Simulation summary

r2SCAN+rVV10 predicts that a Si atom (bonded to 3 H and N) of gaseous (diethylamino)silane (SiH3(NEt2)) (free molecule) has a distance from Si to its nearest bonded H neighbour of 1.48 Å, a largest bond length d(Si–H) of 1.50 Å and a Si–N bond length of 1.72 Å.

r2SCAN+rVV10 gives a Si atom (in SiH2; bonded to 2 H, and to 2 O of the surface) of reacted SiH2I2 (split into SiH2 (on O), I (on Zn) and I (on In)) on a-InGaZnO4 functionalized with OH at 6.9 groups/nm² (adsorption density 0.86 nm⁻²) (remark: one small patch, and a learned potential made the glass; the surface is metastable, as it has a lower form; other products may be lower) a distance from Si to its nearest bonded H neighbour of 1.48 Å, a largest bond length d(Si–H) of 1.49 Å, a length of the shortest bond from silicon to surface oxygen of 1.61 Å, a d_max(Si–O_surf) of 1.68 Å and a height above the topmost non-hydrogen atom of the adsorbate-free surface of 0.8 Å.

r2SCAN+rVV10 gives a Si atom (in H5Si2; bonded to 3 H and Si) of reacted Si2H6 (split into H5Si2 (on O) and H (on Al)) on clean (0001) face of Al2O3 in the alpha phase (adsorption density 0.73 nm⁻²) (remark: other products may be lower) a distance from Si to its nearest bonded H neighbour of 1.47 Å, a largest bond length d(Si–H) of 1.53 Å, a bond length d(Si-Si) of 2.35 Å and a height above the topmost non-hydrogen atom of the adsorbate-free surface of 2.6 Å.

r2SCAN+rVV10 predicts that a Si atom (bonded to 3 H and N) of intact adsorbed SiH3(NMe2) on bare RuAl(110) (coverage 1.00 per nm²) (remark: at best metastable, as a reacted form is lower) has a distance from Si to its nearest bonded H neighbour of 1.48 Å, a largest bond length d(Si–H) of 1.49 Å, a Si–N bond length of 1.79 Å and a height above the topmost non-hydrogen atom of the adsorbate-free surface of 3.2 Å.

r2SCAN+rVV10 gives a Si atom (in SiH3; bonded to 3 H, and to O of the surface) of the adsorbed product of the step O-H* + SiH3(NiPr2) → O-SiH3* + HNiPr2 on Ge(100)-(2×1):H,OH with one of each on every dimer and all OH along the same edge of the row (adsorption density 0.78 nm⁻²) (remark: the product may have lower forms) a distance from Si to its nearest bonded H neighbour of 1.48 Å, a largest bond length d(Si–H) of 1.49 Å, a Si(adsorbate)-O(surface) bond distance of 1.64 Å and a height above the topmost non-hydrogen atom of the adsorbate-free surface of 0.4 Å.

r2SCAN+rVV10 predicts that a Si atom (bonded to 3 H, and to 2 Cu of the surface; one of 2 alike) of intact adsorbed Si3H8 on clean Cu(111) (adsorption density 1.14 nm⁻²) (remark: partly dissociated, with a bond stretched by over 18%) has a distance from Si to its nearest bonded H neighbour of 1.49 Å, a largest bond length d(Si–H) of 1.63 Å, a length of the shortest bond from silicon to surface copper of 2.34 Å, a d_max(Si–Cu_surf) of 2.35 Å and a height above the topmost non-hydrogen atom of the adsorbate-free surface of 2.0 Å.

r2SCAN+rVV10 predicts that a Si atom (bonded to 2 H and N, and to 2 Mo of the surface; one of 2 alike) of intact adsorbed trisilylamine on clean Mo(110) (adsorption density 0.89 nm⁻²) (remark: partly dissociated, with a bond stretched by over 18%; at best metastable, as a reacted form is lower) has a distance from Si to its nearest bonded H neighbour of 1.49 Å, a largest bond length d(Si–H) of 1.67 Å, a Si–N bond length of 1.82 Å, a length of the shortest bond from silicon to surface molybdenum of 2.52 Å, a d_max(Si–Mo_surf) of 2.66 Å and a height above the topmost non-hydrogen atom of the adsorbate-free surface of 2.1 Å.

r2SCAN+rVV10 predicts that a Si atom (in SiH3; bonded to 3 H, and to O of the surface) of reacted SiH4 (split into SiH3 (on O) and H (on Hf)) on bare m-HfO2(-111) surface (adsorption density 0.76 nm⁻²) (remark: other products may be lower) has a distance from Si to its nearest bonded H neighbour of 1.48 Å, a largest bond length d(Si–H) of 1.50 Å, a Si(adsorbate)-O(surface) bond distance of 1.66 Å and a height above the topmost non-hydrogen atom of the adsorbate-free surface of 1.6 Å.

r2SCAN+rVV10 predicts that a Si atom (bonded to 3 H, and to 3 Ru of the surface) of intact adsorbed SiH3 on O-precovered Ru(0001) (0.25 ML, hcp sites, 2×2) (adsorption density 0.99 nm⁻²) (remark: at best metastable, as a reacted form is lower) has a distance from Si to its nearest bonded H neighbour of 1.49 Å, a largest bond length d(Si–H) of 1.71 Å, a length of the shortest bond from silicon to surface ruthenium of 2.45 Å, a d_max(Si–Ru_surf) of 2.72 Å and a height above the topmost non-hydrogen atom of the adsorbate-free surface of 0.9 Å.

r2SCAN+rVV10 predicts that a Si atom (in SiH3; bonded to 3 H, and to 2 Si and 2 Ti of the surface) of reacted Si2H6 (split into 2 × SiH3 (on Si and Ti)) on bare C54-TiSi2(001) (coverage 0.64 per nm²) (remark: the thin slab distorts; the surface is metastable, as it has a lower form; other products may be lower) has a distance from Si to its nearest bonded H neighbour of 1.48 Å, a largest bond length d(Si–H) of 1.71 Å, a shortest bond length Si-Si (to the surface) of 2.34 Å, a longest bond length Si-Si (to the surface) of 2.36 Å, a length of the shortest bond from silicon to surface titanium of 2.80 Å and a d_max(Si–Ti_surf) of 2.99 Å.

r2SCAN+rVV10 predicts that a surface Si atom (bonded to 2 H and 2 Si; 0.1 Å above the adsorbate-free surface's top heavy atom) beside reacted AlHMe2 (inserted into a surface Si-Si bond) on dimerized Si(100) (2×1) with a monolayer of H, one on each dimer atom (adsorption density 0.85 nm⁻²) (remark: other products may be lower) has a distance from Si to its nearest bonded H neighbour of 1.49 Å, a largest bond length d(Si–H) of 1.52 Å and a bond length d(Si-Si) of 2.34 Å.

r2SCAN+rVV10 gives a Si atom (bonded to 2 H and 2 N, and to 2 Ni of the surface) of intact adsorbed SiH2(NMe2)2 on bare NiSi(010), in the setting Pnma, whose b is the shortest axis (coverage 0.89 per nm²) (remark: the thin slab distorts; the surface is metastable, as it has a lower form) a distance from Si to its nearest bonded H neighbour of 1.65 Å, a largest bond length d(Si–H) of 1.68 Å, a distance from Si to its nearest bonded N neighbour of 1.70 Å, a largest bond length d(Si–N) of 1.90 Å, a length of the shortest bond from silicon to surface nickel of 2.22 Å and a d_max(Si–Ni_surf) of 2.28 Å.

r2SCAN+rVV10 predicts that a Si atom (in a molecule with no bond to the surface; bonded to 2 H and 2 N) of intact adsorbed SiH2(NEt2)2 on a-SiO2 functionalized with OH at 4.1 groups/nm² (adsorption density 0.69 nm⁻²) (remark: one small patch, and a learned potential made the glass; the surface is metastable, as it has a lower form) has a distance from Si to its nearest bonded H neighbour of 1.47 Å, a largest bond length d(Si–H) of 1.50 Å, a distance from Si to its nearest bonded N neighbour of 1.70 Å, a largest bond length d(Si–N) of 1.74 Å and a height above the topmost non-hydrogen atom of the adsorbate-free surface of -0.4 Å.

r2SCAN+rVV10 gives a Si atom (in SiH3; bonded to 3 H, and to O of the surface) of reacted SiH4 (split into SiH3 (on O) and H (on Zr)) on bare m-ZrO2(-111) surface (adsorption density 0.75 nm⁻²) (remark: other products may be lower) a distance from Si to its nearest bonded H neighbour of 1.48 Å, a largest bond length d(Si–H) of 1.50 Å, a Si(adsorbate)-O(surface) bond distance of 1.65 Å and a height above the topmost non-hydrogen atom of the adsorbate-free surface of 1.6 Å.